| Compound | Space group | Case | Functional | Result |
|---|---|---|---|---|
| AgAl6Cu | #123 | ε_biax = -0.8% in the (001) plane | PET-OMAD-S (machine-learned potential) | strain energy per atom 0.885 meV/atom; mean in-plane stress σ∥ (positive = tensile) -1.181 GPa |
| Al5Ta3 | #47 | ε_biax = -1% in the (001) plane | PET-OMat-S (machine-learned potential) | strain energy per atom 2.085 meV/atom; mean in-plane stress σ∥ (positive = tensile) -2.079 GPa |
| CsCl-type cesium bromide | #221 | ε_biax = +1.2% in the (110) plane | PET-OMAD-S (machine-learned potential) | strain energy per atom 0.948 meV/atom; mean in-plane stress σ∥ (positive = tensile) 0.324 GPa |
| CdZnSe2 | P3m1 | +0.5% biaxial strain in the (0001) plane | DFT (PBE) | strain energy per atom 0.296 meV/atom; mean in-plane stress σ∥ (positive = tensile) 0.445 GPa |
| CdO7Zn6 | #44 | ε_biax = +1.6% in the (010) plane | DFT (PBEsol) | strain energy per atom 3.605 meV/atom; mean in-plane stress σ∥ (positive = tensile) 3.082 GPa |
| GeO6Si2 | #5 | ε_biax = -2% in the (001) plane | rigid-ion Morse (force field) | strain energy per atom 2.664 meV/atom; mean in-plane stress σ∥ (positive = tensile) -1.595 GPa |
| MgO6Sn5 | #99 | ε_biax = -0.75% in the (001) plane | CHGNet 0.3.0+D3(BJ) (machine-learned potential) | strain energy per atom 0.669 meV/atom; mean in-plane stress σ∥ (positive = tensile) -0.866 GPa |
| CoFe4Ni3 | #99 | ε_biax = -1.2% in the (100) plane | MEAM (force field) | strain energy per atom 3.608 meV/atom; mean in-plane stress σ∥ (positive = tensile) -4.256 GPa |
| CsS3Ta | #186 | ε_biax = -2% in the (0001) plane | PET-OMat-S (machine-learned potential) | strain energy per atom 2.316 meV/atom; mean in-plane stress σ∥ (positive = tensile) -0.667 GPa |
| O3Rb2Sn2 | #166 | ε_biax = +0.5% in the (0001) plane | SevenNet-0 (machine-learned potential) | strain energy per atom 0.288 meV/atom; mean in-plane stress σ∥ (positive = tensile) 0.369 GPa |
| Se3Te2Zn5 | #44 | +2% [001] uniaxial strain | Stillinger-Weber (force field) | strain energy per atom 2.006 meV/atom; longitudinal stress in uniaxial tension (+) or compression (−) 1.305 GPa |
| AuCuSn2 | Imm2 | -1.5% uniaxial strain along [010], other dimensions held | MACE-MPA-0 (machine-learned potential) | strain energy per atom 2.005 meV/atom; longitudinal stress in uniaxial tension (+) or compression (−) -2.038 GPa |